DFT results

r²SCAN gives Zn3PtSr3 (space group C2/m, monoclinic) an atomic volume of 27 Å³ per atom. r2SCAN+rVV10 gives C6H6MnN4S2 (space group P21/c, monoclinic) an antiferromagnetic-to-paramagnetic transition temperature of 19 K, a magnetic transition temperature from mean-field theory (MFT) of 72 K, an asymptotic Curie temperature of -72 K, a width of the magnon spectrum of 7.2 meV and a max. magnon speed of 3.7 km/s. r²SCAN gives YbCoC2 (space group Amm2) a ⟨V_Bader⟩(Yb) of 13.4 Å3, a ⟨V_Bader⟩(Co) of 12.2 Å3 and a ⟨V_Bader⟩(C) of 10.6 Å3. r²SCAN gives OsNd2NaO6 (space group P21/c, monoclinic) (remark: 4f levels left out; 4f moments left out) a ∂E_g/∂p of -12.4 meV/GPa, a theoretical dE_g/d ln V of 1.55 eV, a theoretical volume deformation potential of the minimum direct band gap of 1.95 eV, a log-log slope of magnetic moment versus volume of 0.08 and a bulk modulus (K) of 125 GPa. r²SCAN gives Fr2CdZn3F12 (space group R-3m) a distance between the nearest zinc and fluorine atoms of 1.94 angstrom, a distance between the nearest cadmium and fluorine atoms of 2.19 angstrom and a distance between the nearest francium and fluorine atoms of 3.19 angstrom. r²SCAN gives YSc2Se4 (space group Cmcm) an Y 4d PDOS at E_F (states/eV/Y atom) of 0.37, a Sc 3d PDOS at E_F (states/eV/Sc atom) of 1.25 and a Se 4p PDOS at E_F (states/eV/Se atom) of 0.056. r2SCAN + spin-orbit coupling predicts that BaP4O11 (space group P21/c, monoclinic) has a spin splitting of the valence band of 0.00 meV, a VB spin-splitting coefficient α of 0.00 eV Å, a CB spin splitting of 0.00 meV and a spin-splitting strength α in the conduction band of 0.00 eV Å. r²SCAN predicts that InRhMg2 (space group P63/mmc, hexagonal) has an ω_p of 5.58 eV, an RMS Fermi velocity of 6.26 ×10⁵ m/s, a ρλ of 11.1 ×10⁻¹⁶ Ω m², a lowest plasma frequency ω_p of 4.90 eV, a largest principal value of ω_p of 5.89 eV and a ρλ along the most favorable axis of 10.4 ×10⁻¹⁶ Ω m². r2SCAN+rVV10 gives C20H24 (space group R-3, rhombohedral) a basal-plane hole effective mass of 16 m₀ and a hole effective mass along the c axis of 1.5 m₀. r²SCAN gives ZnAuZr2 (space group P4/mmm, tetragonal) a theoretical energy band gap of 0.0 eV. r²SCAN predicts that Hf2Ru3Sn (space group P4/mmm) has a volume-normalised absorption cross-section of a small spherical particle in water over 400–700 nm of 8.4 μm²/μm³ and a volume-normalised absorption cross-section of a small spherical particle in water over 700–1350 nm of 3.5 μm²/μm³. r2SCAN+rVV10 gives SnLa2SrN (space group P4/mmm, tetragonal) an ω_p of 3.24 eV, an RMS Fermi velocity of 4.94 ×10⁵ m/s, a ρλ of 23.4 ×10⁻¹⁶ Ω m², a lowest plasma frequency ω_p of 3.01 eV, a largest principal value of ω_p of 3.35 eV and a ρλ along the most favorable axis of 21.7 ×10⁻¹⁶ Ω m².